Simulation summary

Within r2SCAN+rVV10, C₁₇H₁₅NO₅ (P-1) is found to have a formation energy of -0.15 eV/atom.